First-principles data

compound  space group  system  method  remark  result
Pt7Al  Fm-3m  +3% uniaxial strain along [111]  PBEsol  doubtful: the average over energy may be far from the value at the Fermi level itself, and can even change the other way  density of electronic states g(E) within roughly 0.2 eV on either side of the Fermi level 1.069 states/eV per atom
HMnOI  Cmc2₁  -  PBEsol  -  hole eff. mass (directional harmonic avg.) 0.525 m0; max. atomic spin moment ms 4.370 μ_B
Hf₂GaN  R3̄m  -  mBEEF  -  density of electronic states g(E) within roughly 0.2 eV on either side of the Fermi level 0.343 states/eV per atom; average band velocity magnitude at EF 5.495 10⁵ m/s
CaPdGa  P2₁/c  +2% equibiaxial strain in (100)  r²SCAN  -  d_max from Ga to its first coordination shell 2.809 Å; out-of-plane strain ε⊥ for the (100) orientation -1.907 %
Li₅PS₄Cl₂  Amm2  -4.5% uniaxial strain parallel to [010]  PBEsol  -  a 7.213 Å; b-axis lattice constant 9.804 Å; c-axis length 6.013 Å; ρ 2.068 g/cm^3; average nearest-neighbor distance ⟨dNN⟩ 2.215 Å; minimum first-shell coordination distance d_min of P 2.050 Å
Mo₃Co₂NiSi₃  P3m1  -1% uniaxial strain parallel to [11̄00]  r²SCAN  -  mean transverse strain ε_trans 0.419 %
NaBaAgHfS4  P-42c  -  PBEsol  -  volume per atom 24.8 Å³/atom
MoCd₆  Fm3̄m  -  PET-OMat-S (machine-learned potential)  -  polycrystalline longitudinal sound velocity 3.889 km/s; polycrystalline shear wave velocity 2.187 km/s; elastic Debye temperature θD 258.1 K
MgNiGaO₄  Imma  -  PBEsol  -  volume per atom 9.8 Å³/atom
Fe₅CoPd₂Ni₂  P4/mmm  -1% equibiaxial strain in (001)  PET-OMat-S (machine-learned potential)  -  volume per atom 12.1 Å³/atom
CaMgTi₄O₁₀  Amm2  -1% uniaxial strain parallel to [001]  HSE06  -  d_max from O to its first coordination shell 2.130 Å
Cu4PbSiS4Se2  Cm  -1.2% biaxial strain in the (001) plane  SevenNet-0 (machine-learned potential)  -  volume per atom 20.5 Å³/atom
Mn₂IrCo₂PdGa₂  P4̄m2  -  PBEsol  -  R at 589 nm 52.10 %; n at 193 nm 1.619; k (193 nm) 1.813
LaPtIn₄Ga₂  P4/mmm  -3% equibiaxial strain in (001)  r²SCAN  -  volume per atom 22.2 Å³/atom
Bi2TeI  R-3m  -  rev-vdW-DF2  -  theoretical bandgap 0.00 eV
Ga₅P₂AsSb₂  Imm2  -  HSE06  -  theoretical lowest direct band-gap energy E_dir 0.957 eV